First-principles data

With rev-vdW-DF2, we obtain for SiI on Si-terminated HfSi(210) (b < c < a setting) (remark: some starts fell apart, so it may be short-lived) a shortest bond from adsorbate Si to surface Si of 2.38 Å, a shortest bond from adsorbate Si to surface Hf of 2.70 Å, a shortest bond from adsorbate I to surface Hf of 2.88 Å and a Si-I bond length within the adsorbate of 2.70 Å.

Calculations on atomic Si adsorbed on Ni-terminated δ-Ni2Si(100) (axes b < a < c) precovered with 13.4 Si per nm² (surface cell area 1.05 nm²) with rev-vdW-DF2 yield a shortest bond from adsorbate Si to surface Si of 2.40 Å and a shortest bond from adsorbate Si to surface Ni of 2.42 Å.